Task: estimate the r²SCAN result for Ba18Hf8NiO36 (I4/mmm).
Answer: crystallographic density Dx 7.27 g cm⁻³, formation energy ΔEcp relative to the most competing phases 13 meV per atom and cohesive energy Ec 6.36 eV/atom

Q: What does r²SCAN give for Li13ScHf5N12 (P31m)?
A: The crystallographic density Dx is 6.65 g cm⁻³, the formation energy ΔEcp relative to the most competing phases is 28 meV per atom and the cohesive energy Ec is 4.94 eV/atom.

Q: What does r²SCAN give for MgRhSn2 (Pnma)?
A: The crystallographic density Dx is 7.43 g cm⁻³, the formation energy ΔEcp relative to the most competing phases is 42 meV per atom, the cohesive energy Ec is 3.78 eV/atom and the electronic density of states at the Fermi level N(EF) is 0.30 per eV per atom.

Q: What does r²SCAN give for LiPbPd6 (P63/mmc)?
A: The crystallographic density Dx is 11.21 g cm⁻³, the formation energy ΔEcp relative to the most competing phases is 58 meV per atom, the cohesive energy Ec is 3.87 eV/atom and the electronic density of states at the Fermi level N(EF) is 0.87 per eV per atom.

Q: What does r²SCAN give for NaBiS2 (sodium bismuth disulfide) (P41212)?
A: The crystallographic density Dx is 5.09 g cm⁻³ and the formation energy ΔEcp relative to the most competing phases is 18 meV per atom.

Task: estimate the r2SCAN+rVV10 result for CuGa2Li4S8Sb (Pmn21).
Answer: crystallographic density Dx 3.15 g cm⁻³, formation energy ΔEcp relative to the most competing phases 17 meV per atom and cohesive energy Ec 3.72 eV/atom

Task: estimate the PBEsol result for SbSc3Te (Pnma).
Answer: crystallographic density Dx 5.47 g cm⁻³, formation energy ΔEcp relative to the most competing phases 34 meV per atom and electronic density of states at the Fermi level N(EF) 1.00 per eV per atom

Task: estimate the r2SCAN+rVV10 result for KLaSe2 (R-3m).
Answer: crystallographic density Dx 4.38 g cm⁻³ and cohesive energy Ec 4.74 eV/atom

Task: estimate the r²SCAN result for Al4As4PtZn (I-4).
Answer: crystallographic density Dx 4.92 g cm⁻³, formation energy ΔEcp relative to the most competing phases 194 meV per atom and cohesive energy Ec 3.75 eV/atom

Task: estimate the r2SCAN+rVV10 result for 1T-iridium ditelluride.
Answer: crystallographic density Dx 10.15 g cm⁻³, formation energy ΔEcp relative to the most competing phases 36 meV per atom, cohesive energy Ec 4.46 eV/atom and electronic density of states at the Fermi level N(EF) 0.57 per eV per atom
Measurements on IrTe2 (P-3m1) find a density of 10.3 g/cm³ (X-ray density).

Task: estimate the r²SCAN result for B4Er3Rh (Pmmm).
Answer: crystallographic density Dx 9.88 g cm⁻³, formation energy ΔEcp relative to the most competing phases 77 meV per atom and electronic density of states at the Fermi level N(EF) 0.26 per eV per atom

Q: What does r2SCAN+rVV10 give for AcCu3 (Pnma)?
A: The crystallographic density Dx is 9.41 g cm⁻³, the formation energy ΔEcp relative to the most competing phases is 51 meV per atom, the cohesive energy Ec is 4.14 eV/atom and the electronic density of states at the Fermi level N(EF) is 0.42 per eV per atom.

Task: estimate the r²SCAN result for Al17C18SiZr36 (P-6m2).
Answer: crystallographic density Dx 5.31 g cm⁻³, cohesive energy Ec 6.41 eV/atom and electronic density of states at the Fermi level N(EF) 0.30 per eV per atom

Task: estimate the r²SCAN result for OSb3Zr5 (Pnma).
Answer: crystallographic density Dx 7.19 g cm⁻³, cohesive energy Ec 5.53 eV/atom and electronic density of states at the Fermi level N(EF) 0.428 per eV per atom

Q: What does r²SCAN give for bismuth iron garnet (BIG)?
A: The crystallographic density Dx is 7.30 g cm⁻³, the formation energy ΔEcp relative to the most competing phases is 4 meV per atom and the cohesive energy Ec is 4.75 eV/atom.

Task: estimate the PBEsol result for Ta6PdBi (Cmcm).
Answer: crystallographic density Dx 15.13 g cm⁻³, formation energy ΔEcp relative to the most competing phases 88 meV per atom and electronic density of states at the Fermi level N(EF) 0.81 per eV per atom